crystal & symmetry & system & functional & remark & result \\
\hline
anatase TiO2 & I41/amd & Fe on Ti's site, charge -2, spin 2, about D2d symmetry, nucleus: Ti with 6 O at 1.83 to 2.00 Å, 3.75 Å from the atom with the most spin, mean of 4 alike & DFT-HSE06 & hardly checked against measurements for such a metal & principal ⁴⁷Ti hyperfine value (smallest in size) -0.10 MHz; principal ⁴⁷Ti hyperfine value (middle in size) -0.55 MHz; principal ⁴⁷Ti hyperfine value (largest in size) -0.70 MHz; core-polarization part of the isotropic ⁴⁷Ti hyperfine coupling 0.11 MHz \\
amorphous In$_2$O$_3$ (a-In$_2$O$_3$) & - & H atom (neighbours In at 1.89 Å (which has 4 O), In at 1.91 Å (5 O); nearest O at 2.80 and 2.92 Å) at an O vacancy holding one H (charge +1; as H on metal; the missing O was bonded to 3 In; nearest metals In at 1.9 Å, In at 2.0 Å, In at 2.9 Å, In at 3.6 Å and In at 3.7 Å) & DFT-r2SCAN & such values missed their lab check, which had only other elements; a learned potential made the glass & quadrupole coupling C_Q of ²H 0.065 MHz; field-gradient asymmetry η 0.15 \\